With DFT (PBE), we obtain for YCu₄Al₈ (I4/mmm, #139) (-1% biaxial strain in the (100) plane) an average volume per atom of 15.1 Å^3/atom.